crystal, symmetry, system, functional, remark, result
orthorhombic TiSi2O6, C222, (100) in-plane biaxial strain of +2.4%, LDA, -, electron band mass 2.57 m_0
hexagonal SiSn, P6_3mc, "under uniaxial strain of +2% in the [1-100] direction, other dimensions fixed", PET-MAD-S 1.6 (machine-learned potential), -, lowest optical phonon frequency at Γ (imaginary shown as negative) 54.17 cm-1
PbZrO3, I4/m, on the lattice of PbTiO3, MS2, -, calculated band-gap energy 1.96 eV
monoclinic GeSSe, Cc, -, PET-OMAD-S (machine-learned potential), -, ΔE_f -0.28 eV atom⁻¹
monoclinic Cs2Mn6O13, C2/m, -, PBE+U, -, net magnetization 0.86 Bohr magnetons per atom
tetragonal BaCaSn2O6, P4/mmm, -, LDA, -, modulus of rigidity (Hill average) 91.42 GPa; polycrystalline Young's modulus (Hill) 232.4 GPa; C11 319.7 GPa; C12 100.5 GPa; C13 89.48 GPa; C33 326.9 GPa
tetragonal CoRh4Al5, P4/m, -, PBEsol, -, ΔE_f -0.99 eV atom⁻¹
rhombohedral Na2TaNbO6, R3, -, TPSS, -, electron band mass 0.62 m_0
HfTi4S3Se7, P3m1, -2.4% biaxial strain in the (0001) plane, r2SCAN+D3(BJ), -, N(E) within ~0.4 eV of E_F 0.203 states/eV per atom; E_strained − E_unstrained 13.26 meV/atom; half-trace of the in-plane stress tensor (compression negative) -3.913 GPa
anti-CdI2-type Ta2C, -, (0001) in-plane biaxial strain of -0.5%, PET-MAD-S 1.6 (machine-learned potential), -, lowest optical phonon frequency at Γ (imaginary shown as negative) 110.9 cm-1
rhombohedral Hf2Fe4InAs, R-3m, -, revPBE, doubtful: it includes the strain energy of another functional's geometry, ΔE_f -0.12 eV atom⁻¹
MgZnSe2, Cm, "+1.6% biaxial strain in the (100) plane, other dimensions held", r²SCAN, -, electron band mass 0.17 m_0
W3S4Se2, -, "sheet, +2.4% biaxial strain in its plane", r²SCAN, -, mean distance to the closest neighbouring atom 2.453 Å; thickness between the outermost atoms 3.235 Å; min. W–1NN distance 2.414 Å; maximum distance from W to its first-shell neighbors 2.552 Å
trigonal Nb6CN2, P312, -, WC, -, calculated band-gap energy 0.00 eV
FeCoF4, Cmmm, -2.4% uniaxial strain along [010], SCAN, -, net magnetization 0.17 Bohr magnetons per atom
Sr3Hf2SnO9, P4/mmm, -, TPSS, -, harmonic average of the effective mass of holes over crystal directions 1.322 m_0